Calculations on cleavage through a sheet of Be on Cu sites in the (111) plane of Cu (Fm-3m) (4.52 Be per nm² or 1 per 4 primitive cells of the plane, neutral cell, cut between atomic planes 2.06 Å apart) with r²SCAN+rVV10 on r²SCAN geometries (remark: not checked against measurements) yield a change in the rigid work of separation per Be atom (from the pure crystal's) of 0.11 eV, a peak traction (in rigid separation, estimated at r2SCAN's peak opening) of 24.7 GPa and a relative change in the peak traction (from the pure crystal's, estimated at r2SCAN's peak opening) of 2.9 %.
With r²SCAN ΔSCF on r²SCAN+rVV10 geometries, we obtain for a surface O atom (bonded to Zn, and to W of the adsorbate; 0.3 Å below the adsorbate-free surface's top heavy atom) beside intact adsorbed WF6 on amorphous InGaZnO4 with 6.9 OH per nm² (coverage 0.86 per nm²) (remark: its lab check passed, but had no case like this; one small patch, and a learned potential made the glass; the surface is metastable, as it has a lower form; a bond of the surface opens) a core-level O 1s binding energy (from the vacuum level of the adsorbate-free surface, calibrated to one measured line) of 536.27 eV, a core-level O 1s binding-energy shift (relative to the substrate's own line) of 1.72 eV, an initial-state part of the O 1s shift (relative to the substrate's own line) of 1.31 eV and a final-state (screening) part of the O 1s shift (relative to the substrate's own line) of 0.41 eV.
With transition-state theory on rev-vdW-DF2//r²SCAN+rVV10, we obtain for the reaction WOCl4 → WOCl3* + Cl* on clean (100)-oriented TiN surface (surface cell area 1.16 nm², p = 10 Pa) (remark: this method missed its lab check on sticking probabilities; the product can fall back, so it assumes a further step that takes 1 s) a log10 of the net rate per site in s⁻¹, ignoring competing reactions (150 °C) of 0.2, a log10 of the net rate per site in s⁻¹, ignoring competing reactions (250 °C) of 0.2, a log10 of the net rate per site in s⁻¹, ignoring competing reactions (350 °C) of 0.2 and a log10 of the net rate per site in s⁻¹, ignoring competing reactions (450 °C) of 0.2.
With DFT (LDA), we obtain for ZrO2, tetragonal, S.G. P42/nmc, cation sites 12.5% Ga and 12.5% Ta (zero pressure, one Zr24Ga4Ta4O64 SQS) (remark: not checked against measurements) a shortest edge of the pseudocubic cell of 4.992 Å, a middle edge of the pseudocubic cell of 4.995 Å and a longest edge of the pseudocubic cell of 5.154 Å.
Calculations on the reaction O-H* + MoO2Cl2 → O-MoO2Cl* + HCl at a full inhibitor layer of butylphosphonic acid (bound by BuPO3H2 + OH* → PC4H10O3* + H2O; 3.3 per nm²), less one molecule per cell, on amorphous HfO2 with 6.7 OH per nm² (1.19 nm² cell, gas at 10 Pa) with transition-state theory on r²SCAN+rVV10 (remark: not checked against measurements; one patch of a glass that a learned potential made; with estimated vibrations) yield a log10 of the net rate per site in s⁻¹, ignoring competing reactions (250 °C) of 1.5, a log10 of the net rate per site in s⁻¹, ignoring competing reactions (400 °C) of 0.9 and a log10 of the net rate per site in s⁻¹, ignoring competing reactions (550 °C) of 0.6.
Calculations on Mg,Nb-codoped polar orthorhombic ZrO2 (Pca2₁) with 3.12% Mg and 6.25% Nb on the cation sites (unstressed, one Zr29Nb2MgO64 special quasi-random structure, single-domain, long axis labelled 1, positive 3 along the polarization relative to the fluorite parent phase) with DFT (LDA) (remark: not checked against measurements) yield an elastic constant C44 of 84 GPa, an elastic constant C55 of 90 GPa and an elastic constant C66 of 125 GPa.
With PBEsol ΔSCF on r²SCAN+rVV10 geometries, we obtain for an F atom (bonded to Ru of the surface; one of 2 alike) of reacted XeF2 (split into Xe (on Ru) and 2 × F (on Ru)) on (2×2)-O_hcp/Ru(0001) at θ_O = 0.25 (areal coverage of 0.99 per square nanometer) (remark: not checked against measurements; other products may be lower) a core-level F 1s binding-energy shift (relative to F bonded to Xe in gaseous XeF2, after adding the adsorbate-free surface's work function) of -3.97 eV.
Calculations on the ligand-exchange pathway from ScBr3 + AlI3 to ScBr2I + AlBrI2 in the gas phase with collision-limit rate theory on r²SCAN-D4//ωB97X-D3(BJ) (remark: not checked against measurements; no saddle was found, and the real rate may be far lower; the pair may be trapped as a complex) yield a log10 of an upper bound on the rate constant in cm³ molecule⁻¹ s⁻¹ (100 °C, high-pressure limit) of -9.8, a log10 of an upper bound on the rate constant in cm³ molecule⁻¹ s⁻¹ (200 °C, high-pressure limit) of -9.8, a log10 of an upper bound on the rate constant in cm³ molecule⁻¹ s⁻¹ (300 °C, high-pressure limit) of -9.7 and a log10 of an upper bound on the rate constant in cm³ molecule⁻¹ s⁻¹ (400 °C, high-pressure limit) of -9.7.
Calculations on an In atom (bonded to 6 O at 2.05 to 2.55 Å) in amorphous indium gallium zinc oxide with an atomic ratio of In:Ga:Zn = 2:1:1 (defect-free quenched configuration #4) with LAK on r²SCAN geometries (remark: such values missed their lab check, which had only other elements; a learned potential made the glass; the sign means little, as η is near 1) yield a quadrupole coupling C_Q of ¹¹⁵In of -219 MHz.
Calculations on I atom transfer from adsorbed AlCl2I to the Al-terminated Al3Ta(110) surface, leaving AlCl2* with rev-vdW-DF2 (remark: this method missed its lab check) yield an activation barrier from the adsorbed reactant of 0.44 eV and an energy of the transition state relative to the gas-phase reactant of -2.00 eV.
Calculations on wurtzite GaN with Sc on 50% of the cation sites ((0001) film at +1% biaxial strain, one quasi-random Ga24Sc24N48 cell) with HSE06 on r²SCAN+rVV10 geometries (remark: this method missed its lab check) yield a calculated band gap (counting any defect levels) of 3.66 eV.
Calculations on gaseous SeHMe (name: hydrido(methyl)selenium) with ωB97M-V//ωB97X-D3(BJ) (remark: not checked against measurements; spin-contaminated; not a one-electron transition, so may not be a spectrum's first strong band; the ion is at best metastable) yield an anion vertical detachment energy (the anion is in loosely held pieces) of 1.99 eV.
With DFT-HSE06, we obtain for the O_i–Sn_Si pair in alpha-quartz SiO2 (P3_221, No. 154) (charge +1, spin 1/2, about C1 symmetry, nucleus: Si with 4 O at 1.58 to 1.74 Å, 2.32 Å from the atom with the most spin) (remark: the isotropic part lacks core polarization) a principal ²⁹Si hyperfine value (smallest in size) of 10.0 MHz, a principal ²⁹Si hyperfine value (middle in size) of 11.9 MHz and a principal ²⁹Si hyperfine value (largest in size) of 12.5 MHz.
Calculations on Si3H8* + Cl* → SiH3SiH2SiH2* + HCl* on Si-terminated tetragonal WSi2(112) with harmonic transition-state theory on rev-vdW-DF2 (remark: this method missed its lab check on barriers) yield a log10 of the forward rate constant in s⁻¹ (200 °C, per site at unit coverages) of -1.8, a log10 of the forward rate constant in s⁻¹ (300 °C, per site at unit coverages) of 0.6, a log10 of the forward rate constant in s⁻¹ (400 °C, per site at unit coverages) of 2.3 and a log10 of the backward rate constant in s⁻¹ (300 °C, per site at unit coverages) of 5.4.
Calculations on the decomposition of chemisorbed or physisorbed AlF2I to surface-bound AlFI and F on Al/Rh-terminated RhAl(110) with rev-vdW-DF2 yield a Al-F distance in the transition state (breaking bond) of 2.99 Å, a magnitude of the transition state's imaginary frequency (rigid slab) of 83 cm-1, a net Bader charge on the adsorbate in the transition state of -0.56 e and a zero-point correction to the forward barrier of -0.02 eV.
With r²SCAN+rVV10, we obtain for Si0.5Ge0.5(100)-(2×1), with one H on each dimer atom, after adsorbing 19.6 O per nm² (1.23 nm² cell) (remark: a rebuilt layer, which a real surface needn't reach; from a provisional projection; one random arrangement of the alloy) a mean ICOHP of the intact back bonds to Ge, Si before the modification (surface Si bonded to 3 O of the added atoms) of -5.45 eV and a mean ICOHP of the intact back bonds to Ge, Si after the modification (surface Si bonded to 3 O of the added atoms) of -6.30 eV.